Calculated properties

At the r2SCAN level, Mo₂CuGa₅ (P4̄m2) shows an atomic volume of 14.5 Å3/atom. According to r2SCAN+U+rVV10, NaTlCo₂Cl₈ (P1̄) has an atomic volume of 25.6 Å3/atom. At the r2SCAN+rVV10 level, Ba₈P₅I (I4̄) shows an atomic volume of 34.2 Å3/atom. According to r2SCAN, Zr₅Co₂Ir (I4/mcm) has an atomic volume of 18.4 Å3/atom. At the r2SCAN level, La₂YGa₂ (C2/m) shows an atomic volume of 28.6 Å3/atom. At the r2SCAN level, KAu₃In₄ (P4/mmm) shows an atomic volume of 25.1 Å3/atom. At the r2SCAN+rVV10 level, Ag₂HgPdCl₆ (P1̄) shows an atomic volume of 23.6 Å3/atom. According to r2SCAN, Nb₂Co₂Al (P4/mbm) has an atomic volume of 14.5 Å3/atom.